## MgCdBeSnS₄ [I4̄, tetragonal]
PET-OMat-S (machine-learned potential) results
heat of formation: -0.8 eV/atom

## Pd3Ge [Fm-3m]
RPA@r2SCAN results
heat of formation: -0.3 eV/atom

## Ti4Mo3 [C2/m]
SevenNet-l3i5 (machine-learned potential) results
heat of formation: -0.2 eV/atom

## Sc₃Sn [Pm3̄m, cubic]
SCAN results
heat of formation: -0.5 eV/atom

## C6H6In2F2O4 [P-1]
r2SCAN+D3(BJ) results
heat of formation: -0.7 eV/atom

## Nb₂MoIr [P4/mmm, tetragonal]
DFT (r2SCAN) results
heat of formation: -0.3 eV/atom

## Ni₈Cd [I4/mmm, tetragonal]
DFT-PBEsol results
heat of formation: 0.1 eV/atom

## Sc₃Fe₂Cu₆Ni [R3̄m, rhombohedral]
DFT-PBEsol results
heat of formation: -0.1 eV/atom

## ScCrIr₆ [P4/mmm, tetragonal]
DFT (LDA) results
heat of formation: -0.4 eV/atom

## Y₄AlIn₃O₁₂ [P1̄, triclinic]
SCAN results
remark: doubtful: it includes the strain energy of another functional's geometry
heat of formation: -3.1 eV/atom

## Mn₂FeCoNi₂ [P3m1, trigonal]
RPA@PBEsol results
remark: doubtful: it includes the strain energy of another functional's geometry
heat of formation: 0.0 eV/atom

## GdNiSn₄Ge₂ [R3̄m, rhombohedral]
MACE-MPA-0 (machine-learned potential) results
heat of formation: -0.2 eV/atom

## rubidium lithium molybdate [P6₃, hexagonal]
DFT (r2SCAN) results
heat of formation: -2.3 eV/atom

## C₁₂H₄P₂Se₂ [P1̄, triclinic]
r2SCAN+rVV10 results
heat of formation: 0.4 eV/atom

## ordered Ga₀.₆₂₅Al₀.₃₇₅P [Amm2, orthorhombic]
optPBE-vdW results
remark: doubtful: it includes the strain energy of another functional's geometry
heat of formation: -0.5 eV/atom

## Pb₂Se₃ [C2/c, monoclinic]
PET-OMAD-S (machine-learned potential) results
remark: doubtful: it relaxed to a cell whose proportions differ from the given one's by over 8%
heat of formation: -0.3 eV/atom